First-principles data

## MgHf [P-3m1]
r²SCAN results
imaginary part of the interband dielectric function at 0.5 eV: 85
imaginary part of the interband dielectric function at 0.75 eV: 48
imaginary part of the interband dielectric function at 1 eV: 36
imaginary part of the interband dielectric function at 1.25 eV: 33
imaginary part of the interband dielectric function at 1.5 eV: 38
imaginary part of the interband dielectric function at 2 eV: 26

## MgZr2Rh2 [P4/mbm]
r²SCAN results
Vzz at the Mg nucleus: 2.32 ×10²¹ V/m²
magnesium electric field gradient (EFG) asymmetry parameter: 0.00
absolute value of eQV_zz/h at the magnesium nucleus: 11.2 MHz
highest Mg NQR frequency: 3.35 MHz
Vzz at the Zr nucleus: 4.97 ×10²¹ V/m²
zirconium electric field gradient (EFG) asymmetry parameter: 0.83

## SnW(PO4)2 [C2/m]
r2SCAN+U results
theoretical density: 5.10 g cm⁻³

## IrNiZr [Imma]
r²SCAN results
V/N: 15.2 Å³ per atom

## CuCaRb2Cl5 [Cmc2_1]
r2SCAN+rVV10 results
energy separation ΔE to the next valence band: 0.00 eV

## Sc5Pd6Ga [Immm]
r²SCAN results
color coordinate L*: 69
CIELAB a* (+ red, − green): 7
CIE b*: 14
chroma C*: 16

## WTaTe4 [Cm]
r2SCAN+rVV10 results
average QTAIM atomic volume of Ta: 15.0 Å³
average QTAIM atomic volume of W: 17.0 Å³
average QTAIM atomic volume of Te: 31.2 Å³

## AlNd2O3N [I4mm]
r²SCAN results
basal-plane hole effective mass: 0.46 m0
mh* along c: 27 m0

## TcLi7O6 [R3]
HSE results
calculated band gap: 1.36 eV

## Mn4CuS8 [F-43m]
r²SCAN results
Cu 3d partial density of states at the Fermi level per eV per Cu atom: 0.11
Mn 3d partial density of states at the Fermi level per eV per Mn atom: 0.39
S 3p partial density of states at the Fermi level per eV per S atom: 0.27

## C7H11N3O4 [P2_1]
HSE results
calculated minimum direct band gap: 5.54 eV
calculated fundamental gap including spin–orbit effects: 5.52 eV

## RhLa3 [Pnma]
r²SCAN results
net magnetization: 0.15 μB per atom

## MgGdRbTe3 [Cmcm]
r2SCAN+rVV10 results
Gd-site μ_spin magnitude (incl. SOC): 7.00 Bohr magnetons

## MnPtO4 [P21/c]
HSE results
calculated band gap: 1.50 eV

## Au3IrHf2 [P4mm]
r²SCAN results
average Hf Bader charge: 1.89 e
average Ir Bader charge: -1.16 e
average Au Bader charge: -0.87 e

## TiEuF6 [Fm-3m]
r²SCAN results
average Eu Bader charge: 1.94 e
average Ti Bader charge: 2.48 e
average F Bader charge: -0.74 e